{"compound": "InIrRuHf", "space_group": "F-43m, cubic", "method": "DFT-HSE06", "theoretical band gap including spin-orbit coupling [eV]": 0.00}
{"compound": "LaRhF6", "space_group": "R-3", "method": "DFT-r2SCAN", "B/G": 1.62, "longitudinal sound velocity [km/s]": 2.61, "v_t [km/s]": 1.52, "mean sound velocity v_m [km/s]": 1.68, "θ_Debye [K]": 201, "glass limit of κ_lat [W/(m·K)]": 0.50}
{"compound": "TiFeF6", "space_group": "Immm, orthorhombic", "method": "r2SCAN+U", "maximum local spin magnetic moment μ_spin within a sphere [μB]": 3.51}
{"compound": "NaTmS2O8", "space_group": "P2_1/m, monoclinic", "method": "DFT-HSE06", "remark": "4f levels left out", "theoretical minimum vertical gap between the valence and conduction bands [eV]": 8.04}